Simulation summary

* Ta9VO25 (space group I-4), Mo substituting for Ta: r²SCAN, against HSE06's band edges donor ionization energy ΔED from the conduction band edge 1.30 eV, EA − EV 3.87 eV, deepest defect transition level, from the nearer of the VBM and CBM 1.30 eV
* Cd2SnSiP4 (space group I-4), Al on Si's site: r²SCAN, against HSE06's band edges donor ionization energy ΔED from the conduction band edge 1.78 eV, EA − EV 0.18 eV, deepest defect transition level, from the nearer of the VBM and CBM 0.18 eV
* zinc blende MgS, P substituting for S: r²SCAN, against HSE06's band edges donor ionization energy ΔED from the conduction band edge 3.44 eV, EA − EV 2.12 eV, deepest defect transition level, from the nearer of the VBM and CBM 2.12 eV, photon energy ħω_max at the maximum of the defect emission band 1.75 eV, classical capture barrier 1.17 eV
* Bi3Al5O12 (space group Ia-3d), vanadium substituting for Bi: r²SCAN, against HSE06's band edges donor ionization energy ΔED from the conduction band edge 3.24 eV, EA − EV 2.76 eV, deepest defect transition level, from the nearer of the VBM and CBM 1.60 eV